The initial uptake of bis(ethylbenzene)molybdenum with no inhibitor on 2×1 reconstruction of Si(100) saturated with one H per dimer atom, compared against amorphous SiO2 carrying 4.1 OH per nm² (precursor partial pressure 10 Pa) was studied in transition-state theory on HSE06-D3(BJ)//r2SCAN+rVV10 (no better than guessing on published processes) (remark: r2SCAN+rVV10 missed its lab check on sticking probabilities; first steps on ideal surfaces, not a film's selectivity; one patch of a glass that a learned potential made; the limits are for a further step that takes 1 s or no time; the slab has a lower form; this approach missed its lab check on selectivity; uptake on H-terminated Si is rough; uptake on SiO2 is rough), where its lower limit of log₁₀[r_uptake(H-terminated Si)/r_uptake(SiO2)] at 150 °C equals -12.7, its lower limit of log₁₀[r_uptake(H-terminated Si)/r_uptake(SiO2)] at 250 °C equals -12.8, its lower limit of log₁₀[r_uptake(H-terminated Si)/r_uptake(SiO2)] at 350 °C equals -11.0, its log10 uptake rate ratio (H-terminated Si/SiO2, 150 °C, upper bound) equals -5.3, its log10 uptake rate ratio (H-terminated Si/SiO2, 250 °C, upper bound) equals -1.6 and its log10 uptake rate ratio (H-terminated Si/SiO2, 350 °C, upper bound) equals 0.9.